First-principles data

r²SCAN run on In2GaF6 in C2/m finished: absolute value of eQV_zz/h at the gallium nucleus = 5.97 MHz, highest nuclear quadrupole resonance frequency of gallium = 3.33 MHz
r2SCAN+U+rVV10 run on Ca3Cl8Mn in #166 finished: absolute value of eQV_zz/h at the manganese nucleus = 9.60 MHz, highest nuclear quadrupole resonance frequency of manganese = 2.88 MHz
r2SCAN+rVV10 run on Ga4MgMnSe8 in #5 finished: absolute value of eQV_zz/h at the manganese nucleus = 11.0 MHz, highest nuclear quadrupole resonance frequency of manganese = 3.29 MHz
r2SCAN+rVV10 run on Bi2ClIS2 in #25 finished: absolute value of eQV_zz/h at the chlorine nucleus = 16.6 MHz, highest nuclear quadrupole resonance frequency of chlorine = 8.50 MHz
r²SCAN run on CuGaTi2 in #123 finished: absolute value of eQV_zz/h at the copper nucleus = 18.0 MHz, highest nuclear quadrupole resonance frequency of copper = 9.00 MHz, gallium electric field gradient (Vzz) = -8.67 ×10²¹ V/m², η of the EFG at Ga = 0.00, absolute value of eQV_zz/h at the gallium nucleus = 35.8 MHz, highest nuclear quadrupole resonance frequency of gallium = 17.9 MHz
r²SCAN run on Zr3Ni2PdZn3 in P-62m finished: absolute value of eQV_zz/h at the nickel nucleus = 25.6 MHz, highest nuclear quadrupole resonance frequency of nickel = 12.8 MHz, palladium electric field gradient (Vzz) = 2.23 ×10²¹ V/m², η of the EFG at Pd = 0.00, absolute value of eQV_zz/h at the palladium nucleus = 35.5 MHz, highest nuclear quadrupole resonance frequency of palladium = 10.7 MHz
r2SCAN+rVV10 run on Ba3CeS6Sc in #167 finished: absolute value of eQV_zz/h at the scandium nucleus = 5.09 MHz, highest nuclear quadrupole resonance frequency of scandium = 1.09 MHz, sulfur electric field gradient (Vzz) = -0.82 ×10²¹ V/m², η of the EFG at S = 0.64, absolute value of eQV_zz/h at the sulfur nucleus = 1.37 MHz, highest nuclear quadrupole resonance frequency of sulfur = 0.732 MHz
r²SCAN run on Ga2Mn6Sn4Zr in #191 finished: absolute value of eQV_zz/h at the manganese nucleus = 25.4 MHz, highest nuclear quadrupole resonance frequency of manganese = 7.61 MHz, gallium electric field gradient (Vzz) = -11.5 ×10²¹ V/m², η of the EFG at Ga = 0.00, absolute value of eQV_zz/h at the gallium nucleus = 47.7 MHz, highest nuclear quadrupole resonance frequency of gallium = 23.8 MHz